Simulation summary

compound  case  theory  remark  segregation energy relative to a substitutional site in bulk W (negative = favorable segregation) [eV]
bcc W Σ13 (510)[001] symmetric tilt grain boundary containing Si  segregation site: most compressed W, boundary area per solute atom = 0.77 nm²  r²SCAN  this method missed its lab check  -0.83
P at the coincidence interface of W(001) with TiN(001)  substituting on the most open W site, one solute atom per 0.80 nm², matched at 8:9 surface cells, rotated by 45°, TiN strained by -0.2% and -0.2%  r²SCAN  not checked against measurements; an idealized interface, with no sites tried inside the TiN  -1.35